Computed values

SnGeSe2 [P4/mmm] by PBEsol => calculated band gap 0.00 eV
AsSbS3, two-dimensional crystal by PBE => calculated band gap 0.81 eV